rev-vdW-DF2 gives the band of the symmetric C-H stretch of CH3 bonded to N (6 modes per cell) at the reacting site before the step O-Mo(NMe2)3* → O-MoH(NMe2)2* + MeN=CH2 (earlier: Mo(NMe2)4 binds at O-H and loses NMe2 as HNMe2) on α-cristobalite SiO2(101) surface with 4.9 single silanol groups per nm² (1.6 nm² cell) a mean bond length ⟨r⟩ of the stretching bonds of 1.108 Å. optB88-vdW//rev-vdW-DF2 gives the reaction Ru(C6H6)(tmm)* → Ru(tmm)* + C6H6* on Ru(0001) precovered with 7.5 CO per nm² (1.59 nm² cell, tmm: trimethylenemethane) (remark: the same calculation in rev-vdW-DF2 missed its lab check on clean surfaces' barriers; any barrier to entering the layer is left out; DFT didn't follow the whole path) an apparent activation barrier, referenced to the gas-phase reactant of -0.66 eV. DFT (LDA) gives Pca21-phase Hf0.5Zr0.5O2 doped with 3.12% La and 3.12% Gd (cation-site basis) and containing 1.56% compensating O vacancies (O-site basis) (stress-free, one quasi-random Hf15Zr15LaGdO63 cell, uniform polarization reversal with the polar and spacer layers swapping roles) (remark: the same calculation in r2SCAN+rVV10 missed its lab check; real films switch at far lower fields) an intrinsic coercive field from the maximum slope of the switching path, forward of 9.4 MV/cm and an intrinsic coercive field from the maximum slope of the switching path, backward of 8.8 MV/cm. r²SCAN+rVV10 gives the ligand transfer F* + Al(C2H5)3 → C2H5* + AlF(C2H5)2, which hands C2H5 to a top Al atom (originally bonded to 2 O and 2 F) on fluorinated (0001)-oriented alpha-phase Al2O3, fluorine areal density 10.2×10¹⁴ cm⁻² (1.37 nm² cell) (remark: this method missed its lab check on barriers; a higher saddle may lie on the way; a more strongly bound state lies off this path; the starting site has a lower form) an overall activation energy with desorption included, taken as the largest climb from any state to a later one of 1.27 eV. r²SCAN+rVV10 predicts that a gain peak (mostly the symmetric C-H stretch of CH3 bonded to N) in the infrared difference spectrum (after less before, reacting groups only, field normal to the surface, 20 cm-1 line width) of the step Ge-H* + Hf(NMe2)4 → Ge-Hf(NMe2)3* + HNMe2 on H–Ge(111) (one Ge–H bond per surface Ge) (1.2 nm² cell) (remark: not checked against measurements; the product may have lower forms) has an increase in infrared intensity per cell (equivalent single line of the same height) of 65 km/mol. LAK on r²SCAN geometries predicts that an In atom (bonded to 5 O at 2.09 to 2.24 Å) in indium zinc oxide (amorphous, 5 In per 1 Zn) (defect-free, quenched sample 7) (remark: such values missed their lab check, which had only other elements; a learned potential made the glass) has a C_Q (e²qQ/h) of ¹¹⁵In of -153 MHz. a collision-limit estimate on ωB97M(2)//PBE0-D3(BJ) gives the gas-phase reaction GaH2Me → GaH2 + Me (remark: not checked against measurements) a log10 of an upper bound on the high-pressure rate constant in s⁻¹ at 200 °C of -18.1, a log10 of an upper bound on the high-pressure rate constant in s⁻¹ at 300 °C of -11.9 and a log10 of an upper bound on the high-pressure rate constant in s⁻¹ at 400 °C of -7.5. r²SCAN ΔSCF on HSE06 geometries predicts that a Si atom (bonded to 3 Si at 2.34 to 2.39 Å; 0.0 Å from the defect's centre; 0.8 Å into the Si from the interface) at a Si dangling bond (backed by three Si, a centre of the Pb family) (charge -1; 0.8 Å into the Si from the interface) in a stack of (001)Si/SiO2 structure (remark: atoms' shifts narrowly missed their lab check; one small model of the interface; the frozen core made Si's shifts 12% too large in test molecules) has a Si 2p CLS vs. the same atom with the defect absent of -1.62 eV.